Computed values

Q: What does ωB97M-V//r2SCAN+rVV10 give for the reaction Sn-O-H* + Hf(NMe2)4 → Sn-O-Hf(NMe2)3* + HNMe2 (next cycle's ligand exchange; following O-H* + SnCl4 → O-SnCl3* + HCl and then O-SnCl3* + H2O → O-SnCl2(OH)* + HCl and then O-SnCl2(OH)* + H2O → O-SnCl(OH)2* + HCl and then O-SnCl(OH)2* + H2O → O-Sn(OH)3* + HCl; the grafted Sn is bonded to one O and one OH of the surface) on α-cristobalite SiO2(101) with 4.9 single silanols per nm² (1.63 nm² cell) (remark: r2SCAN+rVV10 missed its lab check on barriers; a lower path may exist; other bonds change too)?
A: The activation barrier (from the adsorbed state) is 0.42 eV, the transition-state energy (relative to the separated reactants) is -2.25 eV, the reverse barrier (from the adsorbed products) is 1.06 eV and the overall barrier (largest rise from any state to a later one, desorption included) is 1.66 eV.

Q: What does transition-state theory on RPBE with r2SCAN+rVV10's prefactor give for a single Mo adatom at a close-packed step, with Si in every second site of its edge, of Mo(110) (remark: the same calculation in r2SCAN+rVV10 missed its lab check on barriers; the adatom is metastable, as it's lower once it enters or rearranges the surface; the added element's arrangement is assumed; the prefactor is assumed, and may be tenfold off)?
A: The rate per path of descending the step by exchange (25 °C) is 1.4 s⁻¹, the rate per path of descending the step by exchange (100 °C) is 380 s⁻¹, the rate per path of descending the step by exchange (250 °C) is 230000 s⁻¹ and the rate per path of descending the step by exchange (400 °C) is 8.1e+06 s⁻¹.